Calculated properties

Crystal	Symmetry	Method	Density of B p states at the Fermi level [per eV per atom of any kind]
Hf2ZnB2	P-6m2	r²SCAN	0.0523